## Ba5 Bi2 O1 Se1 in P4/mmm
hybrid DFT (HSE06) results
elastic stiffness constant C33: 64.44 GPa
elastic stiffness constant C44: 17.75 GPa
ν_VRH: 0.249
vL (polycrystal): 3.264 km/s
transverse sound velocity vt of the polycrystalline aggregate: 1.887 km/s
θD from the mean sound velocity: 185.6 K

## As2 Na2 Th1 in P-3m1, on the lattice of Na2ThP2
hybrid DFT (HSE06) results
elastic stiffness constant C33: 91.41 GPa
elastic stiffness constant C44: 30.93 GPa
ν_VRH: 0.289
vL (polycrystal): 4.341 km/s
transverse sound velocity vt of the polycrystalline aggregate: 2.365 km/s
θD from the mean sound velocity: 270.6 K